Computed values

| Compound | Symmetry | Case | Method | Calculated energy band gap [eV] |
|---|---|---|---|---|
| Hf2Nb2Zn | I4/mmm | (110) face, slab thickness = 7.0 Å | HSE06 | 0.0 |
| TiMnAl2 | P4/mmm | - | SOGGA | 0.0 |
| Sr2ScBiO6 | R-3 | - | r2SCAN | 2.6 |
| Ti2Ru3Ga | P4/mmm | (110) face, slab thickness = 8.6 Å | HSE12s | 0.0 |
| Sc2Bi | P4/nmm | - | PBEsol | 0.0 |
| VW2CN2 | P-6m2 | (11-20) surface, 8.5 Å film | HSE06 | 0.0 |
| LaInPo2 | Amm2 | (110) face, slab thickness = 9.7 Å | HSE06 | 0.6 |
| In2AlPAs2 | I-4m2 | - | r2SCAN | 1.1 |
| MgZr3Co2 | P4/mmm | (110) surface, 4.3 Å film | HSE06 | 0.0 |
| Sc2Zr3N4 | P-3m1 | - | PBEsol | 0.0 |
| NiAuAgIn2 | P3m1 | (11-20) face, slab thickness = 8.8 Å | r2SCAN | 0.0 |
| CdO | - | (101) slab, approx. thickness 10 Å, Mg instead of the outermost Cd | LDA | 0.9 |
| Te2Se | P63mc | - | LDA | 0.4 |
| BaPd2Ga | P63/mmc | - | HISS | 0.0 |
| TlF3 | Pnma | - | HSE06 | 3.2 |
| layered LiRhO2 | R-3m | (11-20) surface, 7.6 Å film | r2SCAN | 0.0 |